Simulation summary

r2SCAN run on orthorhombic Hf2O in Pnnm, (1 1 0)-oriented surface finished: work function = 3.50 eV
r2SCAN run on monoclinic MoGeAs in C2/m, (2 0 -1)-oriented surface finished: work function = 4.64 eV
r2SCAN run on Fe3Ir5 in Cmmm, (221) surface finished: work function = 5.10 eV
r2SCAN run on Heusler Co2MnSi, (1 1 0)-oriented surface finished: work function = 4.71 eV
r2SCAN run on monoclinic NdCuAg in C2/m, (1 1 -2)-oriented surface finished: work function = 3.46 eV
r2SCAN run on orthorhombic Sc3As2Se in Immm, (1 0 5)-oriented surface finished: work function = 3.43 eV
r2SCAN run on orthorhombic SmMg2Ga4 in Immm, (0 0 1)-oriented surface finished: work function = 3.79 eV
r2SCAN run on monoclinic ScHf2N3 in C2/m, (1 0 -1)-oriented surface finished: work function = 1.88 eV
r2SCAN run on orthorhombic Nb7B4C4 in Immm, (0 0 1)-oriented surface finished: work function = 3.16 eV
r2SCAN run on monoclinic BaPt2SnBi in P2_1/m, (0 1 3)-oriented surface finished: work function = 3.62 eV
r2SCAN+rVV10 run on NdCF in C2/m, (001) surface finished: work function = 2.91 eV
r2SCAN+rVV10 run on cubic NiInSb in F-43m, (1 1 0)-oriented surface, non-spin-polarized finished: work function = 4.48 eV
r2SCAN run on tetragonal MnPd2Ag in I4/mmm, (1 1 2)-oriented surface finished: work function = 4.52 eV
r2SCAN run on orthorhombic PrPd2Ga in Pnma, (2 0 1)-oriented surface finished: work function = 3.59 eV
r2SCAN run on Bi10Te3 in R-3m, (10-14) surface finished: work function = 4.10 eV
r2SCAN run on cubic LiRu2Si in Fm-3m, (3 3 1)-oriented surface finished: work function = 3.75 eV
r2SCAN run on orthorhombic HfBi in Cmcm, (0 1 0)-oriented surface finished: work function = 4.28 eV
r2SCAN+rVV10 run on tetragonal LaNbSi in P4/nmm, (0 0 1)-oriented surface finished: work function = 2.45 eV
r2SCAN run on CaNiSn3 in I4mm, (100) surface, no spin finished: work function = 4.02 eV
r2SCAN run on monoclinic Ca2RhIrO6 in C2/m, (3 1 0)-oriented surface finished: work function = 3.84 eV
r2SCAN run on orthorhombic HfNiSi in Pnma, (0 1 3)-oriented surface, non-spin-polarized finished: work function = 4.23 eV
r2SCAN run on orthorhombic Pr3In2Sn3 in Cmcm, (2 2 1)-oriented surface finished: work function = 3.89 eV
r2SCAN run on Ag3Au2Sn in Fddd, (012) surface finished: work function = 4.56 eV
r2SCAN run on orthorhombic CaPdIn4 in Cmcm, (0 1 0)-oriented surface finished: work function = 4.12 eV
r2SCAN run on orthorhombic MnCoAs in Pnma, (2 1 0)-oriented surface finished: work function = 4.42 eV
r2SCAN run on monoclinic Y3U2Ru4 in C2/m, (3 1 0)-oriented surface finished: work function = 3.34 eV
r2SCAN run on triclinic Ti4Ir3 in P-1, (0 1 -3)-oriented surface finished: work function = 4.35 eV
r2SCAN run on orthorhombic Pt3GaB in Cmcm, (1 3 0)-oriented surface finished: work function = 5.07 eV
r2SCAN run on trigonal Zr2O in P-3m1, (01-11)-oriented surface finished: work function = 3.30 eV
r2SCAN run on antiperovskite Sc3InC in Pm-3m, (3 1 0)-oriented surface finished: work function = 3.18 eV
r2SCAN run on hexagonal NiRu3 in P6_3/mmc, (20-21)-oriented surface, non-spin-polarized finished: work function = 4.98 eV
r2SCAN run on orthorhombic Hf4CN in Imma, (1 1 0)-oriented surface finished: work function = 3.69 eV